Computed values

compound	space group	system	functional	remark	result
Os3Sn7	#229	119Sn Mössbauer parameters	r²SCAN	-	mean isomer shift δ with respect to CaSnO3 or SnO2 1.89 mm/s
Y5MgAg4	#123	-	r²SCAN	-	number of electrons in occupied 4d states per Y atom 2.2; occupied Y 4d band centre relative to E_F -1.69 eV; number of electrons in occupied 4d states per Ag atom 9.7; occupied Ag 4d band centre relative to E_F -5.21 eV
Ca2LaNi	#38	-	r²SCAN	-	absolute value of eQV_zz/h at the nickel nucleus 31.0 MHz; frequency of the uppermost Ni NQR line 15.7 MHz
CaRh2Al3	#63	-	r²SCAN	-	volume-specific absorption cross-section σ_abs/V of a small sphere in H₂O (400–700 nm) 26 μm²/μm³; volume-specific absorption cross-section σ_abs/V of a small sphere in H₂O (700–1350 nm) 7.0 μm²/μm³
Ti2(PO4)2(SeO4)	#9	-	r²SCAN	-	E_above_hull 0.0 meV/atom; energy of cohesion 5.42 eV/atom; ρ_calc 3.03 g/cc
IrB	P4/nmm	-	r²SCAN	-	Ir-5d N(E_F) per eV per Ir atom 0.40; B-2p N(E_F) per eV per B atom 0.10
Rh4GaGe3	#146	-	r²SCAN	-	reflectivity at 450 nm 53 %; reflectivity at 550 nm 52 %; reflectivity at 633 nm 49 %; reflectivity at 650 nm 48 %
Li2MnP2O7	#14	-	r2SCAN+U	-	average Bader volume of Li 3.2 Å3; average Bader volume of Mn 10.2 Å3; average Bader volume of P 2.8 Å3; average Bader volume of O 15.7 Å3
CrNiRuAl	#216	-	r²SCAN	-	number of electrons in occupied 3d states per Cr atom 5.0; occupied Cr 3d band centre relative to E_F -2.32 eV; number of electrons in occupied 3d states per Ni atom 8.8; occupied Ni 3d band centre relative to E_F -2.63 eV; number of electrons in occupied 4d states per Ru atom 7.5; occupied Ru 4d band centre relative to E_F -3.00 eV
Zr5Pb3Te	#193	-	r²SCAN	-	average Bader volume of Zr 17.9 Å3; average Bader volume of Pb 31.2 Å3; average Bader volume of Te 26.8 Å3
Sc2CuSi	Amm2	-	r²SCAN	-	avg. Bader charge (Sc) 1.55 e; avg. Bader charge (Cu) -1.45 e; avg. Bader charge (Si) -1.65 e
Rb2PmHoS4	P2/m	-	r2SCAN+rVV10	4f levels left out	calculated minimum direct band gap 2.54 eV
Zr2Rh4Ga3	#12	-	r²SCAN	-	volume 15.6 Å³ per atom
WMoCo6	#25	-	r²SCAN	-	W-5d N(E_F) per eV per W atom 0.42; Mo-4d N(E_F) per eV per Mo atom 0.51; Co-3d N(E_F) per eV per Co atom 0.79
Fe7Co2	#164	-	r²SCAN	-	EFG V_zz (Co) -0.06 ×10²¹ V/m²; asymmetry parameter η of the Co EFG tensor 0.00; absolute value of eQV_zz/h at the cobalt nucleus 0.583 MHz; frequency of the uppermost Co NQR line 0.125 MHz
K2YAcTe4	#10	-	r2SCAN shifted to the HSE06 gap+SOC	-	calculated E_onset − E_g 0.59 eV; photon energy at which the direct absorption coefficient reaches 10 μm⁻¹ 2.79 eV; direct absorption coefficient at 589 nm 0.015 per μm; η_max of an ideal 0.5 μm thick solar cell (direct transitions only) 9.7 %